formula	space group	system	method	result
W3MoSi8 (tungsten molybdenum silicide)	C2/m	+1.5% biaxial strain in the (001) plane	PBEsol	lattice constant a 12.57 Å; lattice constant b 3.249 Å; lattice constant c 8.416 Å; density 8.819 g/cm³; mean distance to the nearest neighbour 2.596 Å; shortest distance from Mo to its first shell of neighbours 2.610 Å
Zn2SnSiO6	R3	+2.4% biaxial strain in the (0001) plane, other dimensions held	r2SCAN	mean electron mass 0.26 m_e
BaLuMn2O5	P4/nmm	-	PBE+U	lattice constant a 5.565 Å; lattice constant c 7.706 Å
LaB2 (lanthanum boride)	P6/mmm	+3% biaxial strain in the (11-20) plane, other dimensions held	PBEsol	lowest optical phonon at the zone centre (negative if imaginary) 248.4 cm⁻¹